| formula | symmetry | system | functional | result |
|---|---|---|---|---|
| ordered Pb$_{2}$Bi$_{2}$Se$_{2.5}$Te$_{2.5}$ | No. 6 | +0.8% (001) biaxial strain | LDA | calculated E$_{gap}$ 0.5 eV |
| C$_{4}$H$_{12}$Br$_{4}$FeAs | No. 216 | [001]–[110] shear strain: +1.5% | rVV10 | hole conductivity effective mass (directional harmonic mean) 1.053 mₑ; largest on-site spin moment 3.673 Bohr magnetons; strain energy per atom 0.058 meV/atom; τ 0.083 GPa |
| IrNi3Ti6Al2 | P3m1 | - | GGA-PBEsol | density of electronic states g(E) within roughly 0.4 eV on either side of the Fermi level 0.950 states/eV per atom; spin polarization near the Fermi level 3.69 %; largest on-site spin moment 0.212 Bohr magnetons |
| Pt$_{6}$ZnSb | No. 123 | +1.2% (001) biaxial strain | r²SCAN | lattice constant a 4.015 angstrom; c 7.839 angstrom; theoretical density 17.84 g/cm3; average nearest-neighbor distance 2.776 angstrom; shortest Zn nearest-neighbour distance 2.754 angstrom; first-shell Zn bond distance (max.) 2.839 angstrom |